Computed values

Sc2FeRu (P4/mmm); PBEsol+SOC (remark: doubtful: the cell and its end members may not have kept one structure); mixing enthalpy with respect to Pm-3m ScFe and Pm-3m ScRu: 0.067 meV/atom